Computed values

AlPO4 (space group P2) was studied in a fit to the RPA's screening (on r²SCAN's bands), where its screening wavenumber equals 1.33 Å⁻¹. BiOF (space group P4122) was studied in a fit to the RPA's screening (on r²SCAN's bands), where its screening wavenumber equals 1.21 Å⁻¹.